Crystal; Space group; Case; Method; DOS within ~0.4 eV of E_F [states/eV per atom]
W-Ru-Co compound W2Ru3Co3; P-6m2; vanadium on the tungsten site (site 2 of 2), substitution level 1/6; DFT-LDA; 1.056